Simulation summary

formula	symmetry	case	functional	remark	result
LiNbO3-type ZnGeO3	R3c	T/K = 600	r2SCAN meta-GGA	-	median phonon mean free path for heat conduction 19 nm; median group velocity v_g of the heat carriers 3.8 km s⁻¹; median relaxation time of heat-carrying phonons 4.7 ps
Ni4YSi	Cmmm	-	r2SCAN meta-GGA	-	dω/dP of the highest-frequency phonon 3.4 cm-1/GPa; Gruneisen parameter of the highest phonon mode 1.48; minimum of −∂ln ω_i/∂ln V over modes with ω_i ≥ 50 cm-1 1.02; volumetric elastic modulus 167 GPa
YCuSeS	P3m1	-	r2SCAN meta-GGA	signs depend on the cell's orientation	piezoelectric stress coefficient e15 -0.21 C/m2; piezoelectric stress coefficient e22 0.22 C/m2; piezoelectric stress coefficient e31 -0.09 C/m2; piezoelectric stress coefficient e33 -0.02 C/m2
Ca5Al6O14	Cmc21	-	r2SCAN meta-GGA	-	vibrational free energy at 50 K 78 meV/atom; vibrational free energy at 100 K 77 meV/atom; vibrational free energy at 200 K 70 meV/atom; vibrational free energy at 298 K 56 meV/atom; vibrational free energy at 600 K -20 meV/atom; vibrational free energy at 1000 K -174 meV/atom